First-principles data

| compound | system | method | remark | result |
|---|---|---|---|---|
| B on C's site with added H near the interface of SiO2 on the polar faces of 4H-SiC | 3.8 Å into the 4H-SiC from interface 1, the Si face, (0001), of 4H-SiC against SiO2 | TASK | one site in one model; one charge is only metastable; the same calculation in HSE06 missed its lab check | (0/-1) charge transition level above the VBM of 4H-SiC 3.32 eV |
| C on Si's site near the interface of Al2O3 on 4H-SiC(0001) | 1.0 Å into the 4H-SiC from interface 1, the Si face, (0001), of 4H-SiC against Al2O3, at a site bonded to 3 C + 1 O | r2SCAN meta-GGA | one site in one model; a metastable level in HSE06; includes a wider rearrangement of the stack; not converged with the cell's size; an unsure charge correction; the same calculation in HSE06 missed its lab check | (-1/-2) charge transition level above the VBM of 4H-SiC 1.22 eV |